Calculated properties

With HSE06-D3//r2SCAN+rVV10, we obtain for Br2 adsorbed on Si(100)-(2×1), with one OH and one H on each dimer, and every OH on the same side of the row (coverage 0.85 per nm², intact) (remark: not checked against measurements; at best metastable, as a reacted form is lower in r2SCAN+rVV10) an adsorption energy (negative if bound) of -0.48 eV.

Calculations on Ti(N(CH3)2)4 adsorbed on Si-terminated C54-TiSi2(111) precovered with 17.6 Ti per nm² (slab area 1.82 × 10⁻¹⁴ cm² per cell) with RPBE//rev-vdW-DF2 (remark: the same calculation in rev-vdW-DF2 missed its lab check on clean surfaces; the program warned about an electronic state) yield an adsorption energy (negative if bound) of -0.69 eV.

With RPBE-D3//r2SCAN+rVV10, we obtain for amorphous SiO₂ bearing 4.1 Si-CH₃ per nm², with adsorbed SiH₂I₂ (not dissociated, surface concentration 0.69E14 cm-2) (remark: not checked against measurements; one small patch, and a learned potential made the glass) an adsorption energy (negative if bound) of -0.54 eV.

Calculations on Al(CH3)2F adsorbed on Mo(321) with r2SCAN+rVV10//rev-vdW-DF2 (remark: the same calculation in rev-vdW-DF2 missed its lab check) yield an adsorption energy (negative if bound) of -2.83 eV and a formation energy (against Al(s), CH4(g), HF(g) and H2(g)) of -2.83 eV.